We ran harmonic transition-state theory on r2SCAN+rVV10//rev-vdW-DF2 on the reaction HCOOH* → HCOO* + H* on Rh(111) precovered with 4.0 CH3C per nm² (1.01 nm² cell) (remark: the same calculation in rev-vdW-DF2 missed its lab check on clean surfaces' barriers; any barrier to entering the layer is left out; the slab's lower magnetic state isn't used) and found that its common logarithm of the reaction probability per surface collision from the gas phase at 300 °C, layer blocking not included is 0.0. When the surface reaction MoO2I2_ads → MoO2I_ads + I_ads on Mo(110) with 10.7 × 10¹⁴ cm⁻² of preadsorbed O (1.12 nm² cell) is calculated with harmonic transition-state theory on RPBE//rev-vdW-DF2 (remark: the layer has a lower arrangement that the search missed; the barrier may be far too high, as the path may not begin at the reactant's lowest pose; the layer rearranges into a higher form than its reference, and a lower one may exist; no saddle was found on the path), the common logarithm of the reaction probability per surface collision from the gas phase at 300 °C, layer blocking not included is -1.4. We ran harmonic transition-state theory on RPBE//rev-vdW-DF2 on the reaction Cu(acac)2* → Cu(acac)* + acac* on Al-terminated θ-CuAl2(001) precovered with 10.9 O per nm² (1.83 nm² cell, acac: acetylacetonate) (remark: the layer has a lower arrangement that the search missed; the surface itself rearranges; counts from the reactant's rearranged layer; the top may be too high, as its layer is in a higher form than the reactant's; only an estimate, as no saddle converged; further bonds break past the saddle) and found that its common logarithm of the reaction probability per surface collision from the gas phase at 300 °C, layer blocking not included is -3.8. We ran harmonic transition-state theory on r2SCAN+rVV10//rev-vdW-DF2 on the reaction Ru(dmpd)2* → Ru(CH3C(CH)CHC(CH2)CH3)(dmpd)* + H* on Ru(0001) precovered with 3.8 NH per nm² (1.59 nm² cell, dmpd: 2,4-dimethylpentadienyl) (remark: the same calculation in rev-vdW-DF2 missed its lab check on clean surfaces' barriers; the barrier may be too low, as DFT didn't follow the whole path; any barrier to entering the layer is left out; may be too fast, as any rise to the separated fragments isn't counted) and found that its common logarithm of the reaction probability per surface collision from the gas phase at 300 °C, layer blocking not included is 0.0. When the reaction [CH3][N]1[SiH]2[N]([CH3])[C]12[CH3]* → cyclo[C(CH3)(NCH3)N(CH3)SiH]* on Ir(111) is calculated with harmonic transition-state theory on r2SCAN+rVV10//rev-vdW-DF2 (remark: the same calculation in rev-vdW-DF2 missed its lab check on barriers; it probably has a faster way to split; further bonds break past the saddle), the log10 of the reactive sticking probability at 300 °C is 0.0. We ran harmonic transition-state theory on RPBE//rev-vdW-DF2 on the reaction H2* → 2 H* on Al/Sc-terminated Al3Sc(111) precovered with 13.8 N per nm² (1.16 nm² cell) (remark: the surface itself rearranges; counts from the reactant's rearranged layer; the layer is metastable) and found that its common logarithm of the reaction probability per surface collision from the gas phase at 300 °C, layer blocking not included is -10.9. When the decomposition of adsorbed SiH3Cl to adsorbed SiH2Cl and adsorbed H on silicon-terminated C54 TiSi2(111) with 10.3 preadsorbed chlorine atoms per square nanometer (1.36 nm² cell) is calculated with harmonic transition-state theory on optB88-vdW//rev-vdW-DF2 (remark: the same calculation in rev-vdW-DF2 missed its lab check on clean surfaces' barriers; the layer has a lower arrangement that the search missed; the surface itself rearranges; counts from the reactant's rearranged layer; the top may be too high, as its layer is in a higher form than the reactant's; may include a further rebuilding of the surface), the common logarithm of the reaction probability per surface collision from the gas phase at 300 °C, layer blocking not included is -12.2. We ran harmonic transition-state theory on r2SCAN+rVV10//rev-vdW-DF2 on the elementary step HCl* → Cl* + H* over the silicon-terminated (112) facet of tetragonal MoSi2 with fluorine preadsorbed at 9.7 atoms nm⁻² (1.24 nm² cell) (remark: the same calculation in rev-vdW-DF2 missed its lab check on clean surfaces' barriers; the surface itself rearranges; may include a further rebuilding of the surface; any barrier to entering the layer is left out) and found that its common logarithm of the reaction probability per surface collision from the gas phase at 300 °C, layer blocking not included is -4.2.